Simulation summary

formula  space group  system  method  result
Ba₅NbN₄F₂  Amm2  -  r²SCAN  ΔHf -1.76 eV atom⁻¹
Ba₂PbB₆O₁₂  R3̄c  T = 300 K  r²SCAN  κ_lat 1.4 W/mK; isotopically pure lattice thermal conductivity 1.4 W/mK; lattice thermal conductivity at a grain size of 100 nm 1.1 W/mK; lattice heat diffusivity 0.73 mm²/s; heat-capacity-weighted relative anharmonic linewidth (% of phonon frequency) 3.5
Mg₂PtAu  P4/mmm  -  r²SCAN  platinum electric field gradient (Vzz) 10.2 ×10²¹ V/m²; Pt-site field-gradient asymmetry parameter 0.12
W₃RuIr₂  P4/mmm  -  r²SCAN  ruthenium electric field gradient (Vzz) -0.25 ×10²¹ V/m²; Ru NQCC (absolute value) 2.82 MHz; highest pure quadrupole resonance frequency of ruthenium 0.845 MHz; iridium electric field gradient (Vzz) -3.11 ×10²¹ V/m²; Ir-site field-gradient asymmetry parameter 0.00